Computed values

Task: estimate the TASK result for a regular Ga atom (as a self-trapping site) near the interface of amorphous SiO2 on amorphous InGaZnO4 (5.4 Å into the amorphous InGaZnO4 from interface 1, at a site bonded to 4 O) (remark: one site in one model; shallow levels aren't counted).
Answer: most stable charge state over the full EF range of the a-InGaZnO₄ bandgap 0.00 e